{"compound": "wurtzite ZnO", "space_group": "P63mc", "system": "S on O's site, charge +1, spin 1/2, about C1 symmetry, nucleus: S with 4 Zn at 2.26 to 2.28 Å, part of the defect and with the most spin", "method": "DFT-HSE06", "remark": "this charge is never the stable one; not fully relaxed; probably depends on the cell's size; sensitive to the k-mesh; the isotropic part lacks core polarization", "isotropic ³³S hyperfine constant [MHz]": 4.82, "b(³³S) [A∥ = a + 2b] [MHz]": 31.7}
{"compound": "cubic diamond (carbon)", "system": "Al–S complex (AlC–SC), charge 0, spin 1/2, about Cs symmetry, nucleus: S with 3 C at 1.71 to 1.72 Å and 1 Al at 2.01 Å, part of the defect and with the most spin", "method": "PBEsol on HSE06 geometries", "remark": "the isotropic part lacks core polarization", "isotropic ³³S hyperfine constant [MHz]": 232, "b(³³S) [A∥ = a + 2b] [MHz]": 15.7}
{"compound": "monoclinic hafnium dioxide", "space_group": "P2₁/c, No. 14", "system": "S–Cu complex (S(O)–Cuᵢ), charge 0, spin 1/2, on the O site with 3 Hf at a mean 2.08 Å, about C1 symmetry, nucleus: S with 1 Cu at 2.20 Å and 3 Hf at 2.42 to 2.54 Å, part of the defect, 2.2 Å from the atom with the most spin", "method": "DD-PBE0 on HSE06 geometries", "remark": "this charge is never the stable one; the isotropic part lacks core polarization", "isotropic ³³S hyperfine constant [MHz]": 2.54, "b(³³S) [A∥ = a + 2b] [MHz]": 0.78}
{"compound": "diamond cubic elemental silicon", "system": "Au–S complex (AuSi–SSi), charge 0, spin 1/2, about Cs symmetry, nucleus: S with 3 Si at 2.31 Å and 1 Au at 2.77 Å, part of the defect, 2.77 Å from the atom with the most spin", "method": "DD-PBE0 on HSE06 geometries", "remark": "the isotropic part lacks core polarization", "isotropic ³³S hyperfine constant [MHz]": -0.82, "b(³³S) [A∥ = a + 2b] [MHz]": 0.56}